Calculated properties

FeNi4 in Cmmm by r2SCAN => Wulff-shape surface energy Σγ_hkl A_hkl/ΣA_hkl 2.359 J/m², flatness of the Wulff polyhedron 1.02, elongation of the equilibrium crystal shape 1, equilibrium morphology sphericity 0.93, nanoparticle formation energy (size 5 nm) 0.102 eV atom⁻¹
Cd7Ga in P-6m2, face: (0 0 1) by PBEsol => Wulff-shape surface energy Σγ_hkl A_hkl/ΣA_hkl 0.47 J/m², flatness of the Wulff polyhedron 1.23, elongation of the equilibrium crystal shape 1, nanoparticle formation energy (size 5 nm) 0.111 eV atom⁻¹